Calculated properties

Formula; Method; Remark; Energy relative to the P63mc (form 1) phase [meV/atom]
cubic ZnS; LDA; -; -1.80
beta-SiC; PBE; doubtful: it includes the strain energy of another functional's geometry; 0.68